Simulation summary

Calculations on an isolated system of one neutral vanadium atom and one neutral rhenium atom (lowest electronic state found, relative to the separated-atom limit) with scalar-relativistic CCSD(T) (remark: not checked against measurements; lacks spin-orbit coupling, which matters here) yield an interaction energy (1.6 Å apart) of -0.935 eV.
Calculations on near-interfacial V_O in an amorphous SiO2/InGaZnO4 bilayer, both layers amorphous (a-InGaZnO4 side of interface 2, d = 2.2 Å) with HISS (remark: one site in one model; one charge is only metastable; the glass itself may hold the carrier; the defect moves or rebonds away from this site; an unsure charge correction; a lower structure may be missing; the same calculation in HSE06 missed its lab check) yield a transition level above valence band of amorphous InGaZnO4 (+2/+1) of 3.99 eV.
Calculations on the etch step (*Si)SiI3 → *SiI + SiI2(g) (SiI2 leaving) on Si(111), with one H on each top Si atom (1.15 nm² cell) with r²SCAN+rVV10 yield a change in the cell's outward dipole (at the transition state, from the surface before the step) of -0.17 e Å, a Hirshfeld charge of the reacting I atom (at the transition state) of 0.08 e and a change in the cell's outward dipole (after the step, with any gaseous product gone, from the surface before the step) of 0.03 e Å.
Calculations on the band of the antisymmetric Ir-O stretch of O bonded to three Ir (8 modes per cell) on Ir(111), with a quarter layer of O in fcc hollows (2×2) (1.0 nm² cell) with GGA-PBEsol (remark: such values missed their lab check in r2SCAN+rVV10) yield a harmonic wavenumber (intensity-weighted mean) of 397 cm-1.
With r²SCAN, we obtain for Li2RhIn (F-43m, No. 216) a lattice constant a of 6.265 Å.
With r²SCAN+rVV10, we obtain for the reaction AsH2* → AsH* + H* (decomposition of an adsorbed fragment; the group's H moves to a surface Ge atom that is three or more bonds from its site, and its As atom bonds to a surface Ge atom that is two bonds from its site) at the two atoms of one dimer (Ge-AsH2 and Ge-H) on otherwise clean Si(001)-2×1, with its top layer of Ge (2.36 nm² cell) (remark: this method missed its lab check on barriers; a lower path may exist; other bonds change too; the saddle covers only part of the step) an activation barrier of 2.00 eV.
Calculations on a freestanding 1.78-nm-thick (10-10)-oriented thin film of tantalum(III) nitride (P-6m2, No. 187) (asymmetric slab of 14 atomic layers, Ta-terminated top surface, T = 300 K, transport along [0001], projected onto atomic spheres) with r²SCAN yield a share of the ballistic conductance (layer 13 from the top, Ta) of 9.7 % and a share of the ballistic conductance (layer 14 from the top, N) of 6.0 %.
Calculations on the gas-phase reaction SiHBr3 → SiBr2 + HBr with transition-state theory on PBE0-D3(BJ) with Lindemann falloff (remark: the same calculation in ωB97M-V missed its lab check on main-group rates) yield a log10 of the rate constant in s⁻¹ (300 °C, in 100 Pa of N2) of -8.2.